First-principles data

| formula | symmetry | case | method | (001) out-of-plane strain [%] |
|---|---|---|---|---|
| NdNi4Cu | Cmmm | +0.75% biaxial strain in the (001) plane | DFT-PBEsol | -0.598 |
| C13H12N2O2 | P-1 | +1.6% biaxial strain in the (001) plane | HSE06+D3 | -1.919 |
| InWN3 | Pmc21 | +1% biaxial strain in the (001) plane | DFT-PBEsol | -1.054 |
| BaCrS2 | No. 129 | (001) biaxial strain, ε = -3% | DFT-PBEsol | 1.066 |
| ScU3Cu8Si8 | No. 107 | (001) biaxial strain, ε = +4.5% | DFT-PBEsol | -5.240 |
| K2LiScBr6 | No. 87 | (001) biaxial strain, ε = +0.75% | DFT-HSE06 | -0.793 |
| CuCr2S4 (copper thiochromite) | No. 141 | (001) biaxial strain, ε = -2% | DFT-PBEsol | 1.991 |
| Ca3W2N6 | I4/mmm | +2% biaxial strain in the (001) plane | DFT-r2SCAN | -1.342 |